Computed values

The band of the O-H stretch of OH bonded to Si (one mode per cell) at the reacting site after the step O-H* + MoOCl4 → O-MoOCl3* + HCl on SiO₂(101) (α-cristobalite, 4.9 single silanols/nm²) (1.6 nm² cell) was studied in r2SCAN+rVV10 (remark: such values missed their lab check in r2SCAN+rVV10; the product may have lower forms), where its ω_harm equals 3810 cm^-1, its anharmonic frequency (Morse estimate) equals 3624 cm^-1 and its harmonic frequency of the deuterated isotopologue (D replacing H) equals 2775 cm^-1.
The band of the umbrella of SnH3 bonded to Si (one mode per cell) at the reacting site after the step SnH4(g) → SnH3* + H* (at the two atoms of one dimer (bare Si and bare Si)) on bare Si(001)-2×1 (2.4 nm² cell) was studied in r2SCAN+rVV10 (remark: the product may have lower forms), where its ω_harm equals 645 cm^-1 and its harmonic frequency of the deuterated isotopologue (D replacing H) equals 458 cm^-1.
Substitutional N on the O site in m-hafnium(IV) oxide (charge +2, at a 3-fold site of O, C1 symmetry, local vibrational mode: the only one, mainly a stretch of O-N) was studied in PBEsol at r2SCAN's lattice (remark: its lab check passed, but had no case like this), where its harmonic vibrational wavenumber equals 983 cm^-1.
The band of the symmetric Mo-F stretch of F bonded to Mo (mixed with the Al-O stretch of OH bonded to two Al; bend of OH bonded to two Al; one mode per cell) at the reacting site after the step O-H* + MoF6 → O-MoF5* + HF on hydroxyl-terminated α-Al₂O₃(0001) (15.3 μ-OH/nm²) (1.4 nm² cell) was studied in PBEsol (remark: such values missed their lab check in r2SCAN+rVV10; the product may have lower forms), where its ω_harm equals 680 cm^-1.
The band of the symmetric N-H stretch of weakly hydrogen-bonded NH2 bonded to Si (2 modes per cell) at the reacting site after the step N-MoF5* + N2H4 → N-MoF4(NHNH2)* + HF (earlier: MoF6 binds at N-H and loses F as HF; one surface proton had also moved) on β-phase Si₃N₄ (0001) surface with areal densities of 6.0 NH₂/nm² and 6.0 NH/nm² (1.5 nm² cell) was studied in PBEsol (remark: such values missed their lab check in r2SCAN+rVV10; the product may have lower forms), where its intensity-weighted average harmonic wavenumber equals 3394 cm^-1.
Within r2SCAN+rVV10, the band of the bend of SiH bonded to three C (24 modes per cell) on 4H-SiC(0001), with one H on each top Si atom (1.0 nm² cell) is found to have an intensity-weighted average harmonic wavenumber of 770 cm^-1 and a harmonic frequency of the deuterated isotopologue (D replacing H) of 559 cm^-1.